Computed values

## Zn$_9$Cu$_2$Ca [P6/mmm, #191]
DFT-PBEsol results
electronic density of states near the Fermi level (within about 0.4 eV): 0.257 states/eV per atom

## Al$_3$W [Pmm2, #25]
optB86b-vdW results
electronic density of states near the Fermi level (within about 0.4 eV): 0.340 states/eV per atom

## Pd$_6$Ca$_2$As$_3$ [P31m, #157], neutral antisite As on the Pd sublattice ($\mathrm{As_{Pd}}$) (10-fold site), 33-site supercell
DFT-PBEsol results
electronic density of states near the Fermi level (within about 0.4 eV): 0.371 states/eV per atom

## Ga$_3$La [P6$_3$/mmc, #194]
vdW-DF3-opt2 results
electronic density of states near the Fermi level (within about 0.4 eV): 0.319 states/eV per atom

## Cr$_2$Ta [Fd$\bar{3}$m, #227], Nb at the Cr position ($\mathrm{Nb_{Cr}}$), on 1 of 16 sublattice sites
r2SCAN-L results
electronic density of states near the Fermi level (within about 0.4 eV): 0.961 states/eV per atom

## Sn$_4$Ga$_2$In$_5$ [C2/m, #12], neutral In vacancy defect ($\mathrm{v_{In}}$) (9-fold site), 33-site supercell
HISS results
electronic density of states near the Fermi level (within about 0.4 eV): 0.400 states/eV per atom

## MoZrCN [P3, #143], Sn at the Zr position ($\mathrm{Sn_{Zr}}$) (3-fold site), on 1 of 9 sublattice sites
DFT-PBEsol results
electronic density of states near the Fermi level (within about 0.4 eV): 0.418 states/eV per atom

## ZrMg$_{14}$Ca [P4/mmm, #123], neutral Mg vacancy defect ($\mathrm{v_{Mg}}$) (site 1 of 5), 32-site supercell
DFT (LDA) results
electronic density of states near the Fermi level (within about 0.4 eV): 0.609 states/eV per atom

## D022 tantalum trialuminide [I4/mmm, #139], Sb at the Al position ($\mathrm{Sb_{Al}}$) (site 1 of 2), on 1 of 27 sublattice sites
rev-vdW-DF2 results
electronic density of states near the Fermi level (within about 0.4 eV): 0.274 states/eV per atom

## Zn$_2$PdLaSi [Imm2, #44], In at the Si position ($\mathrm{In_{Si}}$), x_In = 20%
DFT-PBEsol results
electronic density of states near the Fermi level (within about 0.4 eV): 0.526 states/eV per atom

## AuPt$_2$Mg$_3$ [P4/mmm, #123], neutral antisite Mg on the Au sublattice ($\mathrm{Mg_{Au}}$), 54-site supercell
hybrid DFT (HSE06) results
electronic density of states near the Fermi level (within about 0.4 eV): 0.210 states/eV per atom

## Zn$_2$Cu$_7$Y$_3$ [C2/m, #12], Sc at the Y position ($\mathrm{Sc_{Y}}$) (16-fold site), on 1 of 9 sublattice sites
DFT-PBEsol results
electronic density of states near the Fermi level (within about 0.4 eV): 0.578 states/eV per atom

## Ni$_3$CoFe$_4$ [I4/mmm, #139]
DFT (r2SCAN) results
electronic density of states near the Fermi level (within about 0.4 eV): 0.756 states/eV per atom
spin polarisation in the vicinity of the Fermi level: -64.20 %
largest atomic spin magnetic moment: 2.981 Bohr magnetons

## GaPd$_5$Zr [P4/mmm, #123]
revTPSS results
electronic density of states near the Fermi level (within about 0.4 eV): 0.207 states/eV per atom

## BaIr2Sn2 [Cmme], Ge substituting for Sn (4-fold site), 1 in 12
vdW-DF-cx results
electronic density of states near the Fermi level (within about 0.4 eV): 0.598 states/eV per atom

## BiMoTi$_2$ [P4/mmm, #123]
hybrid DFT (HSE06) results
electronic density of states near the Fermi level (within about 0.4 eV): 0.511 states/eV per atom